Calculated properties

According to HSE06, Bi₁₅Mg₃₂TaO₇₂ (P3) has a theoretical band gap with spin-orbit coupling of 2.95 eV.